A vanadium-on-Zn substitution in wurtzite zinc(II) oxide (charge +1, spin 1, about C3v symmetry, nucleus: Zn with 4 O at 1.96 to 2.02 Å, 3.26 Å from the atom with the most spin, mean of 3 alike) was studied in PBEsol on HSE06 geometries, where its C_Q(⁶⁷Zn) equals 10.4 MHz and its integrated spin magnetization in the atom's Voronoi volume equals 0.005 electrons.
Within DD-PBE0 on HSE06 geometries, a C-on-Al substitution paired with a Zn-on-Al substitution in sapphire (aluminum oxide) (charge +3, spin 3/2, about C3 symmetry, nucleus: Zn with 3 O at 1.88 Å, part of the defect, 5.19 Å from the atom with the most spin) (remark: a state with opposed spins is lower; the ground state is unsure) is found to have a C_Q(⁶⁷Zn) of 46.8 MHz and an integrated spin magnetization in the atom's Voronoi volume of 0.000 electrons.